Ga-Zn-O in the amorphous phase (Ga:Zn at. ratio 5:1), Ga atom (bonded to 6 O at 1.87 to 2.19 Å), sample 8, generated by quenching, no defect introduced | r²SCAN with semicore states (remark: such values missed their lab check; a learned potential made the glass) | ⁷¹Ga QCC (C_Q) -18.6 MHz
non-crystalline Ga₂O₃, Ga atom (neighbours O at 1.90, 1.92, 1.95 and 2.07 Å; H at 1.60 Å; nearest metal Ga at 2.95 Å; 1.6 Å from the defect) at interstitial H (charge -1; as H on metal; nearest metals Ga at 1.6 Å, Ga at 2.3 Å, Ga at 3.0 Å, Ga at 3.1 Å and Ga at 3.2 Å) | r²SCAN (remark: such values missed their lab check; a learned potential made the glass; usually not the lowest form at this charge) | ⁷¹Ga QCC (C_Q) -19.5 MHz | EFG asymmetry parameter η 0.64
amorphous In-Ga oxide (In:Ga = 1:5), Ga atom (bonded to 5 O; 3.66 Å from the defect) at an O vacancy holding two H (charge 0; as two H on metals; the missing O was bonded to 3 Ga; nearest metals Ga at 1.9 Å, Ga at 1.9 Å, Ga at 2.1 Å, Ga at 3.1 Å and Ga at 3.6 Å) | LAK on r²SCAN geometries (remark: such values missed their lab check; a learned potential made the glass) | ⁷¹Ga QCC (C_Q) -23.6 MHz